With SevenNet-0 (machine-learned potential), we obtain for Sb substituting for Sn in a sheet of SnO2 (1 in 12) an energy of substitution of 1.2 eV.

With LDA, we obtain for Sn-site Si (Si_Sn) in stannite Cu2HgSnSe4 (space group No. 121) (1 out of 5) (remark: doubtful: it includes the strain energy of another functional's geometry) an energy of substitution of -0.1 eV.

Calculations on orthorhombic UAu2Al2 (space group No. 67) with rVV10 (remark: not the ground state; doubtful: it includes the strain energy of another functional's geometry) yield a formation enthalpy of -0.3 eV atom⁻¹.

With HSE06, we obtain for TaV2Ni6Zn3 (space group Cmmm) a calculated energy band gap of 0.0 eV.

Calculations on orthorhombic CsLiCu2Br4(100) surface (space group No. 23) (9.8 Å thick film) with r2SCAN yield a conduction band minimum below the vacuum level of 2.6 eV.

Calculations on a neutral Ti-on-Pd antisite defect (Ti_Pd) in hexagonal TiPdAl (space group No. 194) (supercell of 36 atoms) with PBEsol yield a DOS near EF (about ±0.4 eV) of 0.684 states/eV per atom.

Calculations on orthorhombic MnVCrWO8 (space group No. 35) with PBEsol yield a volume of 10 A^3/atom.

With rVV10, we obtain for I-site Se (Se_I) (2-fold site) in triclinic PoI4 (space group No. 2) (1 out of 24) a net spin magnetisation per cell of 1 μB and a largest single-site spin moment (m_max) of 0.385 μB.

With MACE-MPA-0 (machine-learned potential), we obtain for orthorhombic LiCaBi(100) surface (space group No. 62) (11.5 Å thick film) a surface energy per unit area of 0.8 J/m².

With PBEsol, we obtain for Sn-site In (In_Sn) in trigonal Ca3ZnAl3Sn2 (space group No. 157) (1 out of 12) a DOS near EF (about ±0.4 eV) of 0.362 states/eV per atom.

Calculations on orthorhombic NbCoAs(010) surface (space group No. 62) (5.6 Å thick film) with r2SCAN yield a DOS near EF (about ±0.2 eV) of 0.872 states/eV per atom.

With HSE06, we obtain for monoclinic PtSTe(010) surface (space group No. 11) (13.6 Å thick film) (remark: doubtful: it includes the strain energy of another functional's geometry) a surface energy per unit area of 0.9 J/m².

Calculations on a neutral Al-on-Pt antisite defect (Al_Pt) in tetragonal Ru2Pt2NiAl5 (space group No. 123) (40-atom supercell, referenced to the pure elements) with r2SCAN yield a formation energy E_f of 1.9 eV.

With r2SCAN, we obtain for substitutional Rb on the K site in orthorhombic KNbO3 (space group Amm2) (1 in 6) an energy of substitution of 0.4 eV.

Calculations on a neutral native N interstitial (N_i) in hexagonal Zr4AsN2S (space group No. 187) (32-atom supercell, referenced to the pure elements) with PBEsol yield a formation energy E_f of 2.1 eV.

Calculations on orthorhombic CaPdAs2(001) surface (space group No. 63) (9.3 Å thick film) with r2SCAN yield a surface energy per unit area of 0.6 J/m².

Calculations on orthorhombic Sr2MgBi2(110) surface (space group No. 36) (18.8 Å thick film) with PBEsol yield a conduction band minimum below the vacuum level of 2.6 eV.

With HSE06, we obtain for Cd substituting for Ag in CrAg3Se4 (space group P-43m) (1 in 12) a net spin magnetisation per cell of 5.554 μB and a largest single-site spin moment (m_max) of 2.618 μB.

With r2SCAN, we obtain for the (0001) surface of Cs2TaBr6 (space group P-3m1) (18.8 Å film) a calculated energy band gap of 0.0 eV.

With r2SCAN, we obtain for monoclinic CdHg2ZnS4 (space group No. 5) a volume of 24 A^3/atom.

With HSE06, we obtain for trigonal ZrNbCAs(11-20) surface (space group No. 164) (6.7 Å thick film) a calculated energy band gap of 0.0 eV.

With PBEsol+U, we obtain for O-site Cl (Cl_O) (next to 2 Hf and 1 Ti) in tetragonal HfTiO4 (space group No. 113) (1 out of 16) a net spin magnetisation per cell of 1 μB and a largest single-site spin moment (m_max) of 0.536 μB.

Calculations on Al substituting for Si (next to 4 Nb, 9 Si and 1 Ti) in TiNb2Si6 (space group C222) (1 in 24) with r2SCAN yield an energy of substitution of 0.3 eV.

Calculations on BaMgPdZn (space group R3m) with MS1 yield a DOS near EF (about ±0.4 eV) of 0.539 states/eV per atom.